First-principles data

ScB12(100) grown on SrO(100) was studied in r2SCAN+rVV10 (remark: this method failed a lab check: work of separation), where its work of separation equals 2.03 J/m².
Ir(111) grown on Re(0001) was studied in r2SCAN+rVV10, where its work of separation equals 7.01 J/m², its shortest distance across equals 2.67 Å and its contact potential equals 0.496 eV.
Within r2SCAN+rVV10, P42/mnm GeO2(100) on P2/c ScTaO4(110) is found to have a work of separation of 1.47 J/m², a shortest distance across of 1.87 Å and an interface dipole of 1.98 eV.
Zr(0001) grown on AlSb(111)B, coincidence cell 2 was studied in r2SCAN+rVV10 (remark: this method failed a lab check: work of separation), where its work of separation equals 3.01 J/m².
Si2N2O(110) grown on AlInN2(010) [wurtzite (10-10)] was studied in r2SCAN+rVV10, where its work of separation equals 1.98 J/m², its shortest distance across equals 1.75 Å and its interface dipole equals 0.695 eV.
Within r2SCAN+rVV10, hexagonal CdSe(10-10) grown on SbI3(01-12), coincidence cell 2 is found to have a work of separation of 0.235 J/m², a shortest distance across of 2.83 Å and an interface dipole of 0.137 eV.
RbCl(100) grown on InSb(100) was studied in r2SCAN+rVV10, where its work of separation equals 0.308 J/m², its shortest distance across equals 2.81 Å and its interface dipole equals -1.08 eV.
Within r2SCAN+rVV10, ZnO(0001)A grown on MoSe2(0001) is found to have a work of separation of 0.566 J/m², a shortest distance across of 2.73 Å and an interface dipole of 0.510 eV.
the interface between Cr(110) and YF3(010) was studied in r2SCAN+rVV10 (remark: this method failed a lab check: a work of adhesion's change between two substrates), where its work of separation equals 0.680 J/m², its work of adhesion (at most twice the metal's surface energy) equals 0.684 J/m² and its contact angle equals 141 degrees.
SiO2(001) (I-42d) grown on YTaO4(11-1) was studied in r2SCAN+rVV10, where its work of separation equals 2.11 J/m², its shortest distance across equals 1.64 Å and its interface dipole equals 2.22 eV.
Pt(111) grown on TeO2(101) was studied in r2SCAN+rVV10 (remark: this method failed a lab check: work of separation), where its work of separation equals 0.971 J/m².
TiO2(101) (I4_1/amd) grown on cubic BN(110) was studied in r2SCAN+rVV10, where its work of separation equals 1.39 J/m², its shortest distance across equals 1.51 Å and its interface dipole equals -1.37 eV.
Within r2SCAN+rVV10, PbS(100) grown on CsF(100), coincidence cell 2 is found to have a work of separation of 0.295 J/m², a shortest distance across of 2.37 Å and an interface dipole of 1.06 eV.
Within r2SCAN+rVV10, Ag(111) grown on GaF3(0001), coincidence cell 2 (remark: this method failed a lab check: work of separation) is found to have a work of separation of 0.824 J/m².
YCu5(10-10) grown on cubic HfO2(111) was studied in r2SCAN+rVV10 (remark: this method failed a lab check: work of separation), where its work of separation equals 1.63 J/m².
P-62m TaN(10-10) on R-3c GaF3(10-11), fit 2 was studied in r2SCAN+rVV10 (remark: this method failed a lab check: work of separation), where its work of separation equals 2.41 J/m².